Calculated properties

Q: What does PBEsol on r2SCAN geometries give for Y_Ru substitutional defect in amorphous Ru70Ta30 (mean over sites) (remark: the same calculation in r2SCAN missed its lab check; a learned potential made the glass; some hops differ from the host atom's; only 1 site gave a value; sites were chosen for an easy hop of the host's atom)?
A: The E_a(vacancy hop) − E_a(Ru self-hop), from barrier difference minus vacancy binding is -2.42 eV.

Q: What does RPBE on r2SCAN geometries give for Sb_Ru substitutional defect in amorphous Ru80P20 (mean over sites) (remark: the same calculation in r2SCAN missed its lab check; a learned potential made the glass; some hops end in hardly any well; sites were chosen for an easy hop of the host's atom)?
A: The E_a(vacancy hop) − E_a(Ru self-hop), from barrier difference minus vacancy binding is -0.95 eV.